Sr<sub>6</sub>Pd<sub>3</sub>Zn (space group P2<sub>1</sub>/m) | DFT-r2SCAN | electronic density of states at the Fermi level N(E<sub>F</sub>): 0.51 per eV per atom